Computed values

Q: What does revTPSS give for CuAgSn8 [C222] (remark: doubtful: it includes the strain energy of another functional's geometry)?
A: The mixing energy relative to AgSn4 and CuSn4 in the Ccce structure is 0.001 meV per atom.